Computed values

PbCd5S6 (Pm), neutral Va_S (site 4 of 6), pure-element reservoirs, 24-atom supercell by PET-OMat-S (machine-learned potential) -> formation energy 2.67 eV